First-principles data

Calculations on the P-3m1 Sb2Te (0001)/Pnma Cd2GeAs4 (100) interface with r²SCAN+rVV10 yield a minimum interfacial distance of 2.65 Å and a potential step due to the interface dipole of -0.63 eV.